HSE06 run on 4H-silicon carbide, substitutional Ir on the Si site (Ir_Si), 4H polytype, charge -1, spin 1, on the hexagonal site of Si, about Cs symmetry, nucleus: Si with 4 C at 1.84 to 1.89 Å, 3.12 Å from the atom with the most spin (remark: the ground state is unsure; the isotropic part lacks core polarization) finished: ²⁹Si Fermi contact term = -11.6 MHz, ²⁹Si anisotropic HFCC A_aniso (A∥ = A_iso + 2A_aniso) = -0.80 MHz